Simulation summary

Within DFT (r2SCAN), a Ga atom (bonded to 4 O; 2.43 Å from the defect) at interstitial H (charge -1; as a hydroxyl; nearest metals Ga at 2.4 Å, Zn at 2.5 Å, Zn at 2.5 Å, Zn at 2.7 Å and Ga at 2.7 Å) in amorphous oxide with a metal composition of In:Ga:Zn = 1:3:2 (remark: such values missed their lab check; a learned potential made the glass; metals trap two of the electrons, and in HSE06 such forms are almost never as stable as charge +1; includes a lasting rearrangement of the glass) is found to have a quadrupole interaction constant C_Q of the ⁷¹Ga nucleus of 20.3 MHz and an asymmetry ηQ of the quadrupole coupling tensor of 0.38.
a free-standing (111) film of 5 cation layers cut from cubic P-43m HfO2 (with 2 × (O replaced by NH) on each face per 44 Å² cell) was studied in r2SCAN on r2SCAN+rVV10 geometries (remark: not checked against measurements; the film left that phase as it relaxed, and what it became depends on the search), where its excess energy normalised to surface area, averaged over both sides, taking the crystal and free NH3 and H2O at 0 K as zero equals 1.865 J/m² and its energy measured from bulk monoclinic (P21/c) and reservoirs of free NH3 and H2O at 0 K equals 693.2 meV per cation.
Interstitial Co in InAl7N8 (Cm) (an ordered alloy) was studied in r2SCAN with HSE06 band edges (remark: a lower state may be missing; less sure for a partly filled d or f shell; the host's gap may be too narrow), where its (+2/+1) thermodynamic transition level above the valence band edge equals 1.61 eV, its (+2/+1) thermodynamic transition level below the conduction band edge equals 2.92 eV, its (+1/0) thermodynamic transition level above the valence band edge equals 3.62 eV, its (+1/0) thermodynamic transition level below the conduction band edge equals 0.91 eV, its (0/-1) thermodynamic transition level above the valence band edge equals 4.21 eV and its (0/-1) thermodynamic transition level below the conduction band edge equals 0.32 eV.
Sc-doped orthorhombic Pbcn Hf0.5Zr0.5O2 with 6.25% of cation sites doped and charge-compensating O vacancies on 1.56% of O sites (clamped to the polar phase's (001) plane at -2% biaxial strain, in its own lowest orientation, one quasi-random Hf15Zr15Sc2O63 cell) was studied in r2SCAN+rVV10 (remark: not checked against measurements), where its shortest lattice parameter of the pseudocubic cell equals 4.939 angstrom, its intermediate pseudocubic lattice constant equals 5.136 angstrom and its maximum pseudocubic lattice parameter equals 5.684 angstrom.
the pre-reaction complex of the gas-phase protolysis BCl3 + N2H4 → BCl2NHNH2 + HCl (singlet) was studied in ωB97X-D3(BJ), where its H–Cl separation for the bond created by the reaction equals 2.65 angstrom and its MBO of the H–Cl bond that forms in the reaction equals 0.04.
P replacing O in IGZO (InGaZnO4) (No. 10) (Ga and Zn ordered in rows, charge 0, spin 1/2, on the O site with 2 Ga and 2 Zn at a mean 2.03 Å, about Cs symmetry, nucleus: P with 2 Ga at 2.21 Å and 2 Zn at 2.22 to 2.42 Å, part of the defect and with the most spin) was studied in r2SCAN on HSE06 geometries (remark: this charge is never the stable one), where its local spin population from Voronoi analysis equals 0.551 electrons.
the helium–rubidium neutral-atom pair in isolation (lowest electronic state found, relative to the separate atoms) was studied in scalar-relativistic ωB97M-V (remark: not checked against measurements), where its interaction energy at a separation of 0.7 Å equals 76.90 eV, its interaction energy at a separation of 0.8 Å equals 51.29 eV, its interaction energy at a separation of 0.9 Å equals 35.80 eV, its interaction energy at a separation of 1 Å equals 25.66 eV, its interaction energy at a separation of 1.1 Å equals 18.58 eV and its interaction energy at a separation of 1.2 Å equals 13.45 eV.
An interstitial Mo atom in carbon (C) (No. 227) (neutral, 1e20 defects/cm³) was studied in HSE06 (partly with r2SCAN force constants) + T-matrix and Boltzmann transport (remark: the same calculation in r2SCAN missed its lab check; from a small supercell, whose images affect the defect strongly), where its phonon thermal conductivity at 200 K equals 700 W/(m K), its phonon thermal conductivity at 400 K equals 396 W/(m K) and its phonon thermal conductivity at 600 K equals 360 W/(m K).
A vacant P site in zinc-blende indium phosphide (No. 216) (charge 0, spin 1/2, about D2d symmetry, nucleus: P with 4 In at 2.56 to 2.65 Å, 2.65 Å from the atom with the most spin, mean of 4 alike) was studied in r2SCAN on HSE06 geometries (remark: this charge is never the stable one; a mean over unlike nuclei or directions), where its local spin population from Voronoi analysis equals -0.005 electrons.
a free-standing (0001) film of 6 cation layers cut from wurtzite (P63mc) AlN (2×2 cell, with 4 × (F⁻ added on the positive face and H⁺ added on the negative face) per 33 Å² cell) was studied in PBEsol on r2SCAN+rVV10 geometries (remark: not checked against measurements; unsure, as the film's gap is nearly or fully closed in r2SCAN+rVV10; includes the effect of the field from its faces' net charge), where its surface excess energy per unit area relative to the parent crystal and gaseous HF at 0 K, averaged over both sides equals 0.079 J/m², its total energy referenced to the bulk P63mc wurtzite crystal and isolated HF molecules (T = 0 K) equals 13.7 meV per cation and its total-energy change per pair of compensating surface charges, relative to the bare film, with HF consumed (negative if favored) equals -3.674 eV.
A substitutional Sb dopant next to the vacancy in diamond cubic silicon (charge 0, spin 1/2, about Cs symmetry, nucleus: Si with 4 Si at 2.36 Å, 3.83 Å from the atom with the most spin) was studied in hybrid DFT (HSE06) (remark: the ground state is unsure; the isotropic part lacks core polarization), where its ²⁹Si isotropic hf coupling (Axx + Ayy + Azz)/3 equals -27.7 MHz and its ²⁹Si anisotropic hyperfine parameter b (with A∥ = a + 2b) equals -4.96 MHz.
the Σ83 (735)[11-2] symmetric tilt grain boundary in rock-salt MgO was studied in DFT (r2SCAN) (remark: not checked against measurements), where its work of decohesion to relaxed, pristine free surfaces equals 3.96 J/m² and its bulk cleavage energy on the grain boundary planes equals 6.56 J/m².
gaseous TiEtCl2 (name: dichloro(ethyl)titanium) was studied in ωB97M-V//ωB97X-D3(BJ), where its Ti 3d weight in the excess-electron MO of the rearranged anion equals 90 %, its Cl 3p weight in the excess-electron MO of the rearranged anion equals 4 %, its fraction of the rearranged anion's excess-electron orbital lying outside the occupied free-atom shells equals 5 % and its spatial extent (rms radius) of the excess-electron orbital in the anion at its rearranged geometry equals 1.1 angstrom.
Within DLPNO-CCSD(T)/CBS//B3LYP-D4 plus ωB97M-V/SMD solvation, the aqueous reaction SiF2(OSiH3)2 + H3PO4 → SiF2(OSiH3)(OP(O)(OH)2) + SiH3(OH) (undissociated molecules at 1 mol/L in pure water, no explicit solvent) (remark: checked against only a few measurements) is found to have a Gibbs free energy change for the reaction at 25 °C of 23.3 kJ mol⁻¹.
Within RPBE//r2SCAN+rVV10, the removal of one surface atom as H2O(g) on hydroxylated low-cristobalite SiO2(101) with 4.9 non-geminal silanols per nm², after 3.7 HCl per nm² have adsorbed (1.63 nm² cell) (remark: not checked against measurements; an upper bound) is found to have a lowest removal energy found among the sites, with any ligands supplied by the surface of 0.44 eV.
Si_In + H near the interface of amorphous HfO2 on amorphous In3GaZn2O8 (3.3 Å into the amorphous In3GaZn2O8 from interface 1) was studied in hybrid DFT (HSE06) (remark: one site in one model; not checked against measurements), where its binding energy relative to interstitial H 6.3 Å into amorphous In3GaZn2O8, bound positive, Fermi level at the amorphous In3GaZn2O8 valence band edge equals -0.09 eV, its binding energy versus interstitial H 6.3 Å into amorphous In3GaZn2O8, positive if bound, EF at the center of the a-In3GaZn2O8 band gap equals -0.09 eV and its hydrogen binding energy with respect to interstitial H 6.3 Å into amorphous In3GaZn2O8 (positive = bound), Fermi level at the conduction-band minimum of amorphous In3GaZn2O8 equals -0.09 eV.
Within r2SCAN molecular dynamics, one impact of a neutral 25 eV Ne atom on bare Cu(111) (incident along the normal, aimed at a point 0.1 Å from the highest Cu atom, on a line that passes 0.10 Å from Cu at the top and 1.36 Å from Cu 2.1 Å below the top, slab at 0 K) (remark: the pseudopotentials make the closest collision's repulsion too low; one trajectory, not a mean) is found to have a final kinetic energy of the remaining atoms after 176 fs of 4.87 eV, a change in potential energy ΔU at the end of the trajectory, t = 176 fs of 7.86 eV and a cumulative energy removed by heat-bath damping at the end of the run (t = 176 fs) of 4.14 eV.
an O vacancy with added N near the interface of orthorhombic Hf0.5Zr0.5O2(100) on amorphous SiO2 (0.3 Å into the orthorhombic Hf0.5Zr0.5O2 from interface 1) was studied in hybrid DFT (HSE06) (remark: one site in one model; a metastable level; includes a wider rearrangement of the stack; this method missed its lab check), where its position of the +3/+2 level above the valence-band top of orthorhombic Hf0.5Zr0.5O2 equals 2.26 eV, its position of the +2/+1 level above the valence-band top of orthorhombic Hf0.5Zr0.5O2 equals 2.10 eV and its position of the +1/0 level above the valence-band top of orthorhombic Hf0.5Zr0.5O2 equals 2.22 eV.
Within r2SCAN+rVV10, the reaction C6H9* + H2 → hexyne + H* at a full inhibitor layer of 3-hexyne (bound by hexyne → C6H9* + ½ H2; 3.2 per nm²) on Ru (0001), bare (1.57 nm² cell) (remark: this method missed its lab check on layers' densities and losses; a barrierless path may exist; a higher saddle may lie on the way) is found to have an ETS − E(separated reactants) of -0.48 eV and a largest on-path barrier, referenced to a local minimum along the path of 0.48 eV.
B replacing Y in Al3 N4 Y1 (No. 8) (an ordered alloy, with the pure elements as reservoirs) was studied in hybrid DFT (HSE06) (remark: a hybrid suits this metal reservoir poorly; not checked against measurements), where its formation energy with the Fermi level at midgap equals 0.92 eV, its lowest-formation-energy charge state at midgap equals 0.00 e, its defect formation energy of the +2 charge state for EF at the valence band edge equals -1.28 eV and its defect formation energy of the 0 charge state for EF at the valence band edge equals 0.92 eV.
nitrogen substituting for oxygen in amorphous indium gallium oxide with In:Ga = 1:1 (at an O site originally bonded to Ga at 1.83 Å, In at 2.09 Å, In at 2.10 Å, Fermi level at the conduction band minimum, against ½N2 and ½O2) was studied in hybrid DFT (HSE06) (remark: a learned potential made the glass; not checked against measurements, and a related check on crystals missed; one site in one model), where its defect formation energy, q = -1 equals 4.24 eV.
the H-loss channel forming TeCl⁻ in DEA to gaseous TeHCl was studied in r2SCAN-D4//ωB97X-D3(BJ) (remark: not checked against measurements), where its 0 K thermochemical limit for the reaction equals 0.28 eV.
Ca-doped polar orthorhombic Hf0.5Zr0.5O2 (Pca2₁) with Ca on 3.12% of cation sites and charge-compensating vacancies on 1.56% of O sites ((001) film at -2% biaxial strain, one quasi-random Zr16Hf15CaO63 cell, uniform polarization reversal through the tetragonal structure) was studied in r2SCAN+rVV10 (remark: not checked against measurements), where its activation barrier for ferroelectric switching equals 51.1 meV per formula unit, its energy of the polarization-reversed state with respect to the starting state, for a fixed dopant arrangement equals 21.7 meV per formula unit and its c-axis spontaneous polarization, half the polarization change on switching equals 54.4 μC/cm2.
pseudomorphic W on Pt(110) (1 monolayer) was studied in r2SCAN+rVV10 (remark: the slab's magnetism may be an artefact), where its workfunction equals 4.16 eV, its d_min between first-ML atoms and substrate Pt equals 2.56 angstrom, its Bader partial charge per atom in the first layer equals 0.85 e, its magnitude of the Hirshfeld spin moment per top-layer atom equals 0.04 μ_B and its εd − EF (top layer) equals -0.51 eV.
An O atom (bonded to 1 In, 1 Ga and 1 Zn; 1.89 Å from the defect) at an O vacancy holding two H (charge +2; as one H on metal and a hydroxyl; the missing O was bonded to 3 In and 1 Ga; nearest metals Ga at 1.8 Å, In at 2.3 Å, In at 2.3 Å, In at 2.3 Å and In at 3.5 Å) in amorphous oxide with a metal composition of In:Ga:Zn = 5:1:3 was studied in DFT (r2SCAN) (remark: such values missed their lab check; a learned potential made the glass), where its ¹⁷O quadrupolar coupling constant C_Q equals 4.72 MHz and its asymmetry ηQ of the quadrupole coupling tensor equals 0.14.
Within DFT (r2SCAN), amorphous Si4O5N2 with one added Ga atom (charge +1, Fermi level at mid-gap, mean over cells' lowest sites) (remark: not checked against measurements; a learned potential made the glass) is found to have a dissolution energy relative to bulk Ga of 0.89 eV and a solution energy relative to an isolated Ga atom of -1.95 eV.
a parallel bilayer of ZrS2 on H-MoTe2 in AbA BcA stacking (sites lettered from the bottom, anions in capitals, strained to a common lattice) was studied in r2SCAN+rVV10 (remark: not checked against measurements; rough, as the gap is nearly or fully closed), where its vertical distance between the nearest atomic planes of adjacent layers equals 3.237 angstrom, its electrostatic potential jump from the vacuum below to the vacuum above equals -266.4 mV, its rigid-layer shear (C) mode frequency equals 18.0 cm^-1, its layer-breathing mode (LBM) frequency for rigid layers equals 33.6 cm^-1 and its electron transfer between the layers (positive when the upper layer gains electrons) equals 8.40 ×10¹² cm⁻².
Within HSE06 on r2SCAN geometries, an O atom (bonded to 4 Ga; 3.31 Å from the defect) at an O vacancy holding one H (charge +1; as H on metal; the missing O was bonded to 3 Ga; nearest metals Ga at 1.8 Å, Ga at 1.9 Å, Ga at 2.4 Å, Ga at 3.3 Å and Ga at 3.6 Å) in amorphous Ga2O3 (a-Ga2O3) (remark: such values missed their lab check; a learned potential made the glass; the sign means little, as η is near 1) is found to have a ¹⁷O quadrupolar coupling constant C_Q of 2.75 MHz.
an orthorhombic (Pca2_1) HfO2(001) ferroelectric capacitor with O-terminated IrO2(100) electrodes at zero bias (8 cation planes thick, rutile IrO2 strained to fit the film, abrupt single-domain model, polarization counted from cubic fluorite, at the interface that the polarization points toward) was studied in r2SCAN+rVV10 (remark: not checked against measurements; the electrode is strained by up to 5.1%; the film became distorted at an interface; the film reconstructed here), where its areal density of O(film)–Ir(electrode) contacts equals 7.6 per nm², its d_min(O_film–Ir_electrode) equals 1.90 angstrom, its average contact length d_avg from oxygen in the film to iridium in the electrode equals 2.02 angstrom, its areal density of Hf(film)–O(electrode) contacts equals 11.5 per nm², its d_min(Hf_film–O_electrode) equals 2.03 angstrom and its average contact length d_avg from hafnium in the film to oxygen in the electrode equals 2.17 angstrom.
the gas-phase reaction e + InBrI → InI + Br⁺ + 2e was studied in CCSD(T)//ωB97X-D3(BJ) (remark: not checked against measurements), where its 0 K thermochemical limit for the reaction equals 13.14 eV.
Within rev-vdW-DF2//r2SCAN+rVV10, the reaction Al* + 3 F* + H(Me2amd)(g) → Al vacancy + AlF2(Me2amd)(g) + HF(g) (Me2amd = N,N'-dimethylacetamidinate) at a top Al atom (originally bonded to 5 F) on α-AlF3(11-20) slab (1.39 nm² cell) (remark: r2SCAN+rVV10 missed its lab check on which materials etch) is found to have a ΔE_overall per atom removed of 3.16 eV.
the gas-phase dissociative ionization e⁻ + Pt(MeCp)Me2 → Pt(MeCp)Me⁺ + CH3 + 2 e⁻ was studied in r2SCAN-D4//ωB97X-D3(BJ) (remark: not checked against measurements), where its 0 K thermochemical limit for the reaction equals 9.20 eV.